| Crystal | Symmetry | Method | Computed energy gap [eV] |
|---|---|---|---|
| rhombohedral GaSc3LaN5 | R3m, No. 160 | HSE06 | 0.8 |
| tetragonal RbCsGeCl4 | I4mm, No. 107 | LDA | 1.2 |